[rev-vdW-DF2 with HSE06 band edges] rhombohedral indium(II) selenide, Tiᵢ, Δμ_i = 0 for all elements, relative to the elemental phases (remark: a lower state may be missing; not checked against measurements): midgap formation energy = 0.59 eV, stable charge state q at midgap E_F = 2 e